DFT results

| formula | system | theory | remark | result |
|---|---|---|---|---|
| LaOF (001) on a RuAl (100) substrate | - | r2SCAN+rVV10 | carriers leaked into the film; this method missed its lab check | electronic permittivity of the film along the normal 3.15 |
| V$_6$C$_5$ (0001) on a WS$_2$ (0001) substrate | - | r2SCAN+rVV10 | this method failed a lab check: work of separation | work of separation 0.44 J/m² |
| Al$_{0.3125}$In$_{0.6875}$As/GaSb$_{0.875}$P$_{0.125}$ heterostructure (substrate: AlP$_{0.1875}$Sb$_{0.8125}$(001)) | - | HSE06 with spin–orbit coupling | - | electron barrier from the first layer into the second 0.441 eV; hole barrier from the first layer into the second -0.629 eV; calculated first layer's gap 0.848 eV; calculated second layer's gap 0.660 eV |
| P213 PdGa(110) on I-42d AgInSe2(110) | - | r2SCAN+rVV10 | - | shortest distance across 2.44 Å; interface dipole -0.47 eV |
| Se in place of Si at the interface of TiSi(001) on Si(111) | 1.95×10¹⁴ per cm² | HSE06 hybrid DFT | a lone dopant may differ; an idealized interface; the same calculation in r2SCAN failed its lab check | shift of the electron barrier (doped less clean) -0.16 eV |
| Hf$_2$Si/Si (001) stack, with segregated Mg | - | r2SCAN with HSE06 band edges | this method failed its lab check | electron barrier 0.34 eV; hole barrier 0.78 eV |
| Ti$_5$Te$_4$/β-Ga$_2$O$_3$ (001) stack | - | r2SCAN meta-GGA | - | interface energy -2.41 J/m² |
| KBiS$_2$ (10$\bar{1}$4)/AlInP$_2$ (100) [zincblende (110)] | - | r2SCAN+rVV10 with HSE06 band edges | - | valence offset (film less substrate) -0.79 eV |
| ZnSe (110)/tetragonal GeO$_2$ (110) | - | r2SCAN+rVV10 with HSE06 band edges | - | valence offset (film less substrate) 3.23 eV; conduction offset (film less substrate) 1.82 eV |
| NiTiO$_3$ (0001) on a ZnPdF$_6$ (0001) substrate | - | r2SCAN+rVV10 | - | work of separation 2.00 J/m²; shortest distance across 2.00 Å; interface dipole -3.73 eV |
| VIr/H-terminated diamond (110) stack | - | r2SCAN with HSE06 band edges | this method failed its lab check | electron barrier 4.89 eV; hole barrier 0.41 eV |
| Os/α-Ga$_2$O$_3$ (0001) stack | - | r2SCAN meta-GGA | - | interface energy 2.65 J/m² |
| IrGe (101) on a RuAl (111) substrate | - | r2SCAN+rVV10 | - | work of separation 4.64 J/m²; shortest distance across 2.47 Å; contact potential 0.39 eV |
| W$_5$Si$_3$ (110)/hexagonal BN (0001) interface | - | r2SCAN+rVV10 with HSE06 band edges | this method failed a lab check: a barrier's change between two metals on one substrate | electron barrier 2.98 eV; hole barrier 2.54 eV |
| Ir (111)–andalusite-structured Al$_2$SiO$_5$ (101) interface | - | r2SCAN+rVV10 | - | spacing 1.92 Å |
| hexagonal BN (0001) on a HfSe$_2$ monolayer substrate | - | r2SCAN+rVV10 | an idealized interface; this method failed its lab check | inverse interface capacitance with frozen ions 8.3 m²/F; added equivalent oxide thickness with frozen ions 2.9 Å |